DFT results

Calculations on orthorhombic InS (Pnnm) (+1.5% shear strain between [100] and [001]) with DFT (PBEsol) yield a lowest optical phonon at the zone centre (negative if imaginary) of 38.84 cm⁻¹.

Calculations on MgCdZnO3 (Imm2) (+1.5% uniaxial strain along [100]) with DFT (PBE) yield a lowest optical phonon at the zone centre (negative if imaginary) of 82.36 cm⁻¹.

Calculations on CdVO3 (P4mm) (on the lattice of PbVO3) with MACE-MPA-0 (machine-learned potential) yield a lowest optical phonon at the zone centre (negative if imaginary) of 56.68 cm⁻¹.

With r2SCAN meta-GGA, we obtain for 2H-ScCuO2 (P63/mmc) ((10-10) in-plane biaxial strain of +1.2%) a lowest optical phonon at the zone centre (negative if imaginary) of 60.48 cm⁻¹.